Ti5Co2CuC5 (P4/mmm, tetragonal) | DFT-r2SCAN | density 5.78 g/cm³ | energy above competing phases 96 meV/atom | cohesive energy 6.41 eV/atom | states at Fermi level 0.15 per eV per atom
Mn2FeBe (Imm2, orthorhombic) | DFT-r2SCAN | density 6.21 g/cm³ | energy above competing phases 130 meV/atom | cohesive energy 3.69 eV/atom | states at Fermi level 0.58 per eV per atom
YHf3N3 (P2/m, monoclinic) | DFT-r2SCAN | density 11.28 g/cm³ | cohesive energy 7.04 eV/atom | states at Fermi level 0.26 per eV per atom
CrSi3 (Fddd) | DFT-r2SCAN | density 4.35 g/cm³ | energy above competing phases 100 meV/atom | cohesive energy 4.47 eV/atom
Pt3CTe (P2/m, monoclinic) | r²SCAN+rVV10 | density 13.44 g/cm³ | energy above competing phases 77 meV/atom | cohesive energy 5.79 eV/atom | states at Fermi level 0.75 per eV per atom
YCoMnF7 (Imma) | r²SCAN+U | density 4.02 g/cm³ | energy above competing phases 103 meV/atom
Tl2MoO6 (P321) | DFT-r2SCAN | density 8.38 g/cm³ | energy above competing phases 61 meV/atom | cohesive energy 4.28 eV/atom
Fe3O4 (I2_12_12_1, orthorhombic) | r²SCAN+U | density 5.08 g/cm³ | energy above competing phases 16 meV/atom [lab value: Fe3O4 (cubic, Fd-3m): density = 5180 kg/m³ (293 K)]
CuCdFeSnO5 (Pmn2_1, orthorhombic) | r²SCAN+U | density 6.23 g/cm³ | energy above competing phases 28 meV/atom
LiCa12Ni5Al2O24 (R32, rhombohedral) | DFT-r2SCAN | density 4.10 g/cm³ | energy above competing phases 42 meV/atom | cohesive energy 5.37 eV/atom | states at Fermi level 0.20 per eV per atom
Zr3Ge2 (P4/mbm, tetragonal) | DFT-r2SCAN | density 7.14 g/cm³ | energy above competing phases -3 meV/atom | cohesive energy 5.86 eV/atom | states at Fermi level 0.76 per eV per atom
Sc2Si5Sb3 (R3m, rhombohedral), nonmagnetic calculation | r²SCAN+rVV10 | density 4.27 g/cm³ | cohesive energy 4.45 eV/atom | states at Fermi level 0.162 per eV per atom
SrCoSb2S5 (C2/c, monoclinic) | DFT-r2SCAN | density 4.41 g/cm³ | energy above competing phases 119 meV/atom | cohesive energy 3.67 eV/atom
YAl3Se6 (P1) | r²SCAN+rVV10 | density 4.08 g/cm³ | energy above competing phases 22 meV/atom | cohesive energy 4.45 eV/atom
Tc(NH3)2O(OH)2 (C2) | r²SCAN+rVV10 | density 2.76 g/cm³ | energy above competing phases 39 meV/atom | cohesive energy 3.88 eV/atom
MgTi3V9O16 (R-3m) | r²SCAN+U | density 4.72 g/cm³ | energy above competing phases 13 meV/atom